Computed values

c-BN, substitutional lanthanum on the boron site (La_B), charge +2, no free-carrier scattering, 1e20 defects/cm³; PBEsol (partly with r²SCAN force constants) + T-matrix and Boltzmann transport (remark: the same calculation in r2SCAN missed its lab check on dopants that give free carriers; the defect's scattering is probably a little low; from a small supercell, whose images affect the defect strongly); lattice thermal conductivity suppression (1 − κ_L/κ_L,0) at 300 K 70 %; thermal resistivity increment ΔW (300 K) 2.7 m K/kW
Mg3CdTe4 (space group P-43m), Cr on Cd's site, an ordered alloy; HSE06 (remark: this method missed its lab check on levels); free-to-bound emission linewidth at 300 K (hole capture in charge state -1) 0.27 eV
gas-phase oxidative addition Ru(cymene) + Si2H6 → Ru(cymene)(SiH3)2, cymene: p-cymene; ωB97X-D3(BJ); d(Si–Si) of the reacting bond in the second reactant 2.33 angstrom; Mayer bond order of the reacting Si–Si bond in the second reactant 0.95; Hirshfeld charge of the reacting Si atom in the second reactant 0.2 e
amorphous ternary oxide containing gallium and zinc in a mole ratio of 2 to 1, O atom (bonded to 2 Ga and 1 Zn; 3.36 Å from the defect) at an O vacancy (charge 0; the missing O was bonded to 2 Ga and 1 Zn; nearest metals Zn at 1.3 Å, Ga at 1.6 Å, Ga at 2.8 Å, Ga at 3.2 Å and Ga at 3.5 Å); r²SCAN (remark: not checked against measurements; a learned potential made the glass; includes a lasting rearrangement of the glass; with the core hole its sign may differ); initial-state contribution to the O 1s binding energy shift from the average over O atoms in the defect-free film 0.36 eV; ΔE_B(O 1s, initial state) with respect to the same site in the defect-free cell 0.01 eV
zircon-type HfSiO4, zinc interstitial defect (Zn_i), in the lowest form on its migration path; r²SCAN (remark: not checked against measurements); minimum principal component of the elastic dipole tensor for q = 0 (positive = expansive) 14.7 eV; intermediate eigenvalue of the elastic dipole tensor in charge state 0 (positive for lattice expansion) 18.4 eV; elastic dipole tensor, max. principal value (q = 0, > 0 for expansion) 25.6 eV
oxidation of the Ge–Si bond in the SiGe cluster model GeH2F-SiH3 by HO2⁻ in water, 3 further explicit waters, etchant at 1 mol/L, multistep oxidation; ωB97M-V/SMD//B3LYP-D4 (remark: this method missed its lab check; the change with temperature is unreliable; counts from a minimum that may not be reached; ωB97M-V's barriers for Ge and SiGe are far above those from measured etch rates); Gibbs energy of activation at 80 °C taken as the largest increase from the reactants or any preceding minimum on or off the reaction path 38.5 kJ mol⁻¹; log10 of the Eyring rate constant per bond (s⁻¹) at 80 °C and 1 M etchant 7.2
amorphous SiO2 with a free OH density of 1.4 nm⁻², etch step (*O)2SiF2 + HF(g) + NH3(g) → (*O)SiF3 + *OH + NH3(g) (HF breaking the Si-O back bond, with NH3 as the proton's relay; once the site has reacted with 1 HF), at the Si that starts bonded to F at 1.58, F at 1.58, O at 1.59 and O at 1.61 Å, whose 1.59 Å bond breaks, 1.45 nm² cell; HSE06-D3(BJ)//r²SCAN+rVV10 (remark: r2SCAN+rVV10 missed its lab check on barriers; a barrierless path may exist; one patch of a glass that a learned potential made; one site of one small amorphous model; other bonds change too; the saddle may be that of another motion; the surface is metastable, as it has a lower form); activation barrier from an intermediate 0.71 eV; ΔE‡ measured from the separated reactants -0.80 eV
alpha-Al2O3, yttrium-lanthanum pair (Y_Al–La_Al), charge -1, spin 1/2, about C1 symmetry, nucleus: Y with 7 O at 2.08 to 3.04 Å, part of the defect and with the most spin; HSE06 (remark: hardly checked against measurements for such a metal; the orbital term is left out, and may be large; the isotropic part lacks core polarization); ⁸⁹Y principal hyperfine coupling constant (smallest in magnitude) -76.5 MHz; yttrium-89 principal hyperfine coupling of intermediate magnitude -83.8 MHz; largest-magnitude principal value of the ⁸⁹Y hyperfine tensor -103 MHz
HI on PtSi(011) (axes b < a < c), Si termination, precovered with 6.3 I per nm², 1.58 nm² cell; rev-vdW-DF2 (remark: this method missed its lab check on clean surfaces; the surface itself rearranges); adsorption energy (negative values indicate binding) -0.25 eV
non-crystalline In–Ga–Zn oxide with [In]:[Ga]:[Zn] = 2:1:2, Zn atom (bonded to 4 O at 1.94 to 2.08 Å), defect-free, quenched sample 7; r²SCAN with semicore states (remark: such values missed their lab check; a learned potential made the glass); ⁶⁷Zn quadrupolar coupling constant C_Q -26.7 MHz
Si(100)-(2×1), with one Cl on each dimer atom, surface Cl atom (with no bond; accepting an H bond from O; 1.0 Å below the adsorbate-free surface's top heavy atom) beside reacted BuPO3H2 (bonded to the surface, from which Cl came loose), coverage 0.42 per nm²; r²SCAN ΔSCF on r²SCAN+rVV10 geometries (remark: its lab check passed, but had no case like this; other products may be lower); E_B(Cl 2p3/2) (adsorbate-free surface E_vac = 0, calibrated to one experimental line) 202.98 eV
orthorhombic SrBi2Ta2O9 (space group Cmc21), substitutional nitrogen on the oxygen site (N_O), on the 8b site with 1 Ta neighbours at a mean 1.89 Å, in the growth that favours it most, with chemical potentials relative to the elements of -1.03 eV for N and -2.25 eV for O; r²SCAN with HSE06 band edges (remark: not checked against measurements); energy of defect formation with the Fermi level at the gap centre 3.24 eV
Ir monomer on Zn(0001); r²SCAN+rVV10; adatom–Zn bond length (shortest) at the lowest-barrier diffusion transition state 2.35 angstrom; saddle-point height over the outermost atom of the clean surface, lowest-energy hopping path 1.60 angstrom; net Bader charge at the saddle point of the lowest-energy hopping path -0.78 e; absolute value of the Hirshfeld-projected spin moment on the adatom, easiest-hop TS 0.00 μB
wurtzite BeO, lithium-boron pair (Li_Be–B_Be), charge 0, atom: O with 1 B at 1.45 Å, 2 Be at 1.66 to 1.67 Å and 1 Li at 1.86 Å, 1.4 Å from the defect; r²SCAN; ground-state Bader charge of O -1.66 e; O Bader charge variation ΔQ with respect to the perfect lattice 0.06 e
amorphous ternary oxide containing indium and zinc in a mole ratio of 1 to 3, Zn atom (bonded to 4 O; 3.88 Å from the defect) at an O vacancy holding one H (charge -1; as H on metal; the missing O was bonded to 1 In and 3 Zn; nearest metals Zn at 1.5 Å, Zn at 1.9 Å, In at 2.2 Å, Zn at 2.7 Å and Zn at 2.9 Å); LAK on r²SCAN geometries (remark: such values missed their lab check; a learned potential made the glass; it may ionize in a larger cell; metals trap two of the electrons, and in HSE06 such forms are almost never as stable as charge +1); ⁶⁷Zn quadrupolar coupling constant C_Q 18.6 MHz
cleavage of the Si–N bond of the silicon nitride cluster model SiF3-N(SiH3)2 by H3PO4 in aqueous solution, 6 further explicit waters, etchant at 1 mol/L, associative path; ωB97M-V/SMD//B3LYP-D4 (remark: this method missed its lab check; the change with temperature is unreliable; ωB97M-V's Si-N barriers are far below those from measured etch rates); ΔG‡ at 80 °C (maximum rise in G from the reactants or any prior minimum) 48.7 kJ mol⁻¹; log10 of the Eyring rate constant per bond (s⁻¹) at 80 °C and 1 M etchant 5.7; ΔG‡ at 160 °C (maximum rise in G from the reactants or any prior minimum) 66.0 kJ mol⁻¹; log10 of the Eyring rate constant per bond (s⁻¹) at 160 °C and 1 M etchant 5.0
initially clean, unterminated 4H-SiC(11-20) after adsorbing 7.5 nm⁻² of F, 1.07 nm² cell; r²SCAN+rVV10; mean QTAIM (Bader) atomic charge of added F bonded to 1 Si -0.87 e; mean length of the F-Si bonds formed by added F with Si coordination number 1 1.590 angstrom
polar orthorhombic (Pca21) HfO2 with Y on 12.5% of the cation sites and compensating vacancies on 3.12% of the O sites, with the dopants filling adjacent cation planes in turn, normal to the polar phase's c axis, stress-free, Hf28Y4O62 cell, uniform polarization reversal with oxygen crossing the cation planes, through Pbcm; PBEsol (remark: not checked against measurements; a more distorted form of the stress-free polar phase is lower; includes an atom's hop to another site); ferroelectric switching barrier 169.2 meV per formula unit; energy of the switched state relative to the initial state, with the dopant sites unchanged 18.6 meV per formula unit; spontaneous polarization P_s (half the switched charge along c) 71.2 μC/cm2
rhombohedral LaAlO3 (space group R-3c), silicon-nitrogen pair (Si_Al–N_O), charge +4, C1 symmetry; r²SCAN; mean separation of the defect's silicon atom from 3 neighbouring oxygen atoms 1.602 angstrom; mean separation of the defect's nitrogen atom from 2 neighbouring oxygen atoms 1.458 angstrom; total spin magnetic moment 0 μB
Ga vacancy near the interface of SiO2 on the polar faces of GaN, 5.9 Å into the GaN from interface 1, the Ga face, (0001), of GaN against SiO2, at a site bonded to 4 N; r²SCAN (remark: one site in one model; the defect moves or rebonds away from this site; the same calculation in HSE06 missed its lab check); (+2/0) charge transition level above the VBM of GaN 0.04 eV
HCOOH(a) → COOH(a) + H(a) on the Ir(211) surface with a preadsorbed fluorine density of 12.8 atoms/nm², 1.09 nm² cell; rev-vdW-DF2 (remark: the layer rearranges into a higher form than its reference, and a lower one may exist); d(C–H) at the transition state for the bond being cleaved 1.38 angstrom; magnitude of the imaginary vibrational wavenumber at the saddle point, slab kept rigid 547 1/cm; Bader charge on the adsorbate in the transition state (net) 0.20 e; ΔZPE‡ (forward) -0.20 eV
Mo (space group Im-3m), ordered alloy formed by replacing 1 out of every 16 Mo atoms with Hf, neutral Mo15Hf cell of symmetry Pm-3m, in tension along [100], other stresses relaxed; r²SCAN; lateral strain ε_lat normal to the plane containing the load axis and [010] at 13.4% longitudinal tensile strain -3.5 %; lateral strain ε_lat normal to the plane containing the load axis and [010] at 15% longitudinal tensile strain -4.1 %; lateral strain ε_lat normal to the plane containing the load axis and [010] at 17.5% longitudinal tensile strain -4.9 %
amorphous ternary oxide containing gallium and zinc in a mole ratio of 1 to 1, Ga atom (bonded to 4 O at 1.84 to 1.91 Å) (the higher in coupling of 2 such), defect-free, quenched sample 8; r²SCAN with semicore states (remark: such values missed their lab check; a learned potential made the glass); C_Q(⁷¹Ga) 11.5 MHz
non-crystalline In–Ga–Zn oxide with [In]:[Ga]:[Zn] = 5:1:3, In atom (bonded to 5 O at 2.05 to 2.25 Å), defect-free, quenched sample 5; r²SCAN with semicore states (remark: such values missed their lab check, which had only other elements; a learned potential made the glass); C_Q (e²qQ/h) of ¹¹⁵In 275 MHz
wurtzite AlN (space group P63mc), Ga on Al's site, neutral; r²SCAN + T-matrix (remark: not checked against measurements); lowest resonant phonon-scattering frequency, sharp or broad, from the scattering phase shifts 5.9 THz
the reaction CH3N(CH3)CH2CHNCH3* → CH3N(CH3)CH2CHNCH2* + H* on Al-terminated NiAl(100); harmonic transition-state theory on r²SCAN+rVV10//rev-vdW-DF2 (remark: the same calculation in rev-vdW-DF2 missed its lab check on barriers); log10 of the forward rate constant in s⁻¹ at 200 °C 6.8; log10 of the forward rate constant in s⁻¹ at 300 °C 7.9; log10 of the forward rate constant in s⁻¹ at 400 °C 8.6; log10 of the site-normalized backward rate constant in s⁻¹ at unit coverages, 300 °C 6.8; log10 of the reactive sticking coefficient at 300 °C 0.0
vapor-phase ligand metathesis of ScH2Cl with BH3 giving ScH3 and BH2Cl; collision-limit rate theory on PBE0-D3(BJ)//ωB97X-D3(BJ) (remark: not checked against measurements; no saddle was found, and the real rate may be far lower; the pair may be trapped as a complex); base-10 logarithm of an upper limit to the limiting high-pressure rate constant k_∞ in cm³ molecule⁻¹ s⁻¹ at 100 °C -27.6; base-10 logarithm of an upper limit to the limiting high-pressure rate constant k_∞ in cm³ molecule⁻¹ s⁻¹ at 200 °C -23.7; base-10 logarithm of an upper limit to the limiting high-pressure rate constant k_∞ in cm³ molecule⁻¹ s⁻¹ at 300 °C -21.2; base-10 logarithm of an upper limit to the limiting high-pressure rate constant k_∞ in cm³ molecule⁻¹ s⁻¹ at 400 °C -19.4
adsorbed Pt atom (Pt_ad) on free-standing monolayer 1T-HfSe2; rev-vdW-DF2 (remark: depends on the cell's size; such values missed their lab check); (1−/2−) CTL above the VBM 0.99 eV; (1−/2−) CTL below the CBM -0.42 eV; charge-state transition energy E(-1/-2) on the absolute vacuum scale -4.70 eV
clean NiO(100), ligand transfer O* + Hacac → O-H* + acac*, which hands acac to a top Ni atom (originally bonded to 5 O), 1.38 nm² cell; r²SCAN+rVV10; product-state length of the new O-Ni bond 2.12 angstrom; product-state length of the new H-O bond 1.00 angstrom
W at the coincidence interface of Ir(111) with two sheets of graphene, one solute atom per 0.83 nm², matched at 13:16 surface cells, rotated by 13.9°, graphene strained by -0.5% and -0.5%; r²SCAN+rVV10 (remark: the same calculation in r2SCAN missed its lab check; an idealized interface, with no sites tried inside the graphene); change in ideal work of separation per segregant atom, Rice-Wang thermodynamic model, segregant on the Ir fracture surface (negative if embrittling) 0.00 eV; ΔW_sep per unit area, solute staying with the Ir slab on separation 0.00 J/m^2
ordered In0.25Al0.75P (space group P-43m), oxygen interstitial defect (O_i), an ordered alloy; r²SCAN; r_min(O–P), charge state q = 0 1.61 angstrom; r_min(O–Al), charge state q = -2 1.88 angstrom
bare hexagonal La2O3(0001), band of the Si-O stretch of O bonded to three La and Si (mixed with the rock of CH3 bonded to Si; skeletal bend at La bonded to six O; the lower in wavenumber of 2 such; one mode per cell) at the reacting site after the step SiMe3(NMe2) → SiMe3* + NMe2*, 1.2 nm² cell; r²SCAN+rVV10 (remark: not checked against measurements; the product may have lower forms); I_IR per cell (E ⊥ surface) 4.3 km/mol